optB88-vdW run on Cs2CuAuCl6 (I4/mmm), (100) surface, 14.2 Å film (remark: doubtful: the result may owe much to the strain of another method's geometry) finished: calculated Eg (direct) = 0.993 eV
DFT-r2SCAN run on Al6As5Sb (Pmm2), neutral As-on-Sb antisite, 48-atom cell, from the pure elements finished: energy of formation = -0.9 eV
AM05 run on Zr₆Ga₂P (P-62m, no. 189) finished: calculated energy gap = 0.0 eV
PET-OMat-S (machine-learned potential) run on LaRuNiAs₂ (P4/nmm, no. 129) finished: lowest zone-center optical phonon frequency (negative if imaginary) = 80.79 1/cm
r2SCAN+SOC run on Cs2BaSn2S4 (C2/m), neutral S vacancy (6-fold site), 27-atom cell, from the pure elements (remark: doubtful: it includes the strain energy of another functional's geometry) finished: energy of formation = 2.3 eV
LAK run on SnSi₂Ge₃(100) (C2/m, no. 12), film thickness: 17.2 Å, termination: H (remark: doubtful: it includes the strain energy of another functional's geometry) finished: excess energy per unit surface area vs. the bulk and free H₂ molecules = 0.401 J m⁻²
DFT-HSE06 run on SrHfO3 (Pnma), K substituting for Sr, 1 in 8 (remark: doubtful: it includes the strain energy of another functional's geometry) finished: energy of substitution = 5.6 eV
DFT-PBEsol run on Zr₂VN₃(010) (Immm, no. 71), 8.9-Å-thick slab finished: density of states within about 0.2 eV of the Fermi energy = 0.545 states/eV per atom
r2SCAN+rVV10 run on Fe₃PtNi₃ (I4mm, no. 107) finished: magnetization M = 1.6 μ_B/atom
DFT-HSE06 run on MoPt₃Pd₃(0001) (P6₃/m, no. 176), 6.7-Å-thick slab finished: vacuum work function = 5.2 eV
HSEsol run on Ti6GeSi2 (P31m), neutral Ti vacancy (4-fold site), 54-atom cell finished: density of states within about 0.4 eV of the Fermi energy = 0.484 states/eV per atom
DFT-r2SCAN run on K₂HgGeSe₄(100) (I-42m, no. 121), 15.9-Å-thick slab finished: CBM depth below vacuum = 3.8 eV